First-principles data

[r2SCAN + defect scattering theory] TiSi (space group Pnma) (remark: not checked against measurements; this defect holds the excess only below a site fraction of about 2e-07 at 400 °C; only the initial slope, as a whole at.% may add far less): Δρ0 per at.% excess Si, Ti-vacancy-compensated, dilute limit = 230 μΩ cm
[PBEsol + defect scattering theory] TiSi2 (space group Fddd, No. 70), a shortest, b intermediate, c longest (remark: not checked against measurements; this defect holds the excess only above a site fraction of about 3e-14 at 400 °C): residual resistivity per at.% excess Si in the dilute limit, with Si_Ti antisite defects = 23.1 μΩ cm
[r2SCAN + defect scattering theory] TaSi2 (space group P6_222, No. 180) (remark: not checked against measurements): Δρ0 per at.% excess Si, Ta-vacancy-compensated, dilute limit = 103 μΩ cm
[r2SCAN + defect scattering theory] NiSi (space group Pnma, No. 62) (remark: not checked against measurements; this defect holds the excess only above a site fraction of about 1e-02 at 400 °C): residual resistivity per at.% excess Si in the dilute limit, with Si_Ni antisite defects = 22.4 μΩ cm